Within r²SCAN, Mg1 Na2 O12 Si4 Sn1 [P2/c] is found to have an average volume per atom of 11.1 Å³/atom. Ag14 O37 Sb12 [P1] was studied in r²SCAN, where its average volume per atom equals 13.4 Å³/atom. Cl1 Cr1 I1 [Cm] was studied in r²SCAN+U+rVV10, where its average volume per atom equals 28.4 Å³/atom. Cr3 O5 Rb1 [C2/m] was studied in r²SCAN, where its average volume per atom equals 11.6 Å³/atom.